First-principles data

1. H₂Se(ads) on clean W(110), coverage 0.88 per nm², reacted: split into Se (on W) and 2 × H (on W), 2 Se-H bonds opened: RPBE (remark: the same calculation in r2SCAN+rVV10 missed its lab check; other products may be lower) energy of reactive adsorption from the gas phase, negative for exothermic adsorption -4.30 eV
2. WF₆ on hydroxylated β-phase Ga₂O₃(010), 5.8 terminal and 5.8 bridging OH per nm², coverage 0.73 per nm², reacted: WOF6 (with O from the surface, on Ga): RPBE-D3//r²SCAN+rVV10 (remark: not checked against measurements; other products may be lower) energy of reactive adsorption from the gas phase, negative for exothermic adsorption -1.13 eV
3. AlMe2Cl adsorbed on Ir(111), with a quarter layer of O in fcc hollows (2×2), coverage 0.98 per nm², reacted: split into AlCH3Cl (on Ir and O) and CH3 (on O), 1 Al-C bond opened: rev-vdW-DF2 (remark: not checked against measurements; counts from the monomer, though the vapour can be largely dimers; other products may be lower) energy of reactive adsorption from the gas phase, negative for exothermic adsorption -3.04 eV
4. acetylacetone (enol) adsorbed on Si(100)-(2×1), with one OH and one H on each dimer, and every OH on the same side of the row, coverage 0.85 per nm², reacted: 1 of its O on 1 Si, 1 of its C on 1 Si, inserted into a surface bond, and in the surface 1 Si-Si bond opened: RPBE-D3//r²SCAN+rVV10 (remark: not checked against measurements; other products may be lower) energy of reactive adsorption from the gas phase, negative for exothermic adsorption -0.75 eV
5. Ti(NEtMe)4 adsorbed on α-cristobalite SiO2(101) with 4.9 single silanols per nm², coverage 0.61 per nm², reacted: TiC12H33N4 (with H from the surface, on O): HSE06-D3//r²SCAN+rVV10 (remark: the same calculation in r2SCAN+rVV10 missed its lab check; other products may be lower) energy of reactive adsorption from the gas phase, negative for exothermic adsorption -1.85 eV
6. atomic H adsorbed on Ge(100)-(2×1), with one H on each dimer atom, coverage 0.78 per nm², reacted: H2 (with H from the surface, unbound): HSE06-D3//r²SCAN+rVV10 (remark: not checked against measurements; other products may be lower) energy of reactive adsorption from the gas phase, negative for exothermic adsorption -1.46 eV
7. HF on hydroxylated monoclinic HfO₂(001) with 7.6 bridging OH per nm², coverage 0.95 per nm², reacted: split into F (on Hf) and H (on O), 1 F-H bond opened: r²SCAN+rVV10 (remark: not checked against measurements; other products may be lower) energy of reactive adsorption from the gas phase, negative for exothermic adsorption -1.67 eV
8. otherwise bare AlN(101̄0) slab with adsorbed ClSiMe3, coverage 1.08 per nm², reacted: split into SiC3H9 (on Al and N) and Cl (on Al), 1 Si-Cl bond opened: HSE06-D3//r²SCAN+rVV10 (remark: not checked against measurements; other products may be lower) energy of reactive adsorption from the gas phase, negative for exothermic adsorption -3.26 eV